Q: What does r2SCAN give for orthorhombic sodium copper sulfide (NaCuS) [Pnma, No. 62]?
A: The net spin moment is 0.00 μB/atom.

Q: What does r²SCAN+rVV10 give for K3La3Sb4 [I-43d]?
A: The net spin moment is 0.00 μB/atom.

Q: What does r²SCAN+U give for pyrochlore Mn2In2O7?
A: The net spin moment is 0.55 μB/atom.

Task: estimate the PBE result for tetragonal intermetallic ScTi2NbZn2 [P4/mmm, No. 123].
Answer: net spin moment 0.00 μB/atom

Q: What does r²SCAN+rVV10 give for hexagonal cesium niobium chloride (CsNbCl3) [P6_3/mmc, No. 194]?
A: The net spin moment is 0.00 μB/atom.

Task: estimate the r2SCAN result for hexagonal Sr2Zn2O(BO3)2 [P-6, No. 174].
Answer: net spin moment 0.00 μB/atom

Q: What does r2SCAN give for trigonal rubidium lithium scandium antimonide (RbLi2ScSb2) [P-3m1, No. 164]?
A: The net spin moment is 0.00 μB/atom.

Task: estimate the PBE0 result for KSbF6 [I4/m].
Answer: net spin moment 0.00 μB/atom

Q: What does r2SCAN give for ScWOs2B2 [P-62m]?
A: The net spin moment is 0.00 μB/atom.

Task: estimate the r²SCAN+rVV10 result for orthorhombic lithium manganese oxide (Li2MnO2) [Immm, No. 71].
Answer: net spin moment 1.00 μB/atom

Task: estimate the r2SCAN result for hexagonal lanthanum copper tin sulfide (La3CuSnS7) [P6_3, No. 173].
Answer: net spin moment 0.00 μB/atom

Q: What does r²SCAN+rVV10 give for rhombohedral Tl2Sb2S [R-3m, No. 166]?
A: The net spin moment is 0.00 μB/atom.